{"formula": "(100) orthorhombic MgGeN2 surface", "sg": "Pna21, no. 33", "case": "11.0 Å film", "xc": "PBEsol", "ionization potential [eV]": 4.89}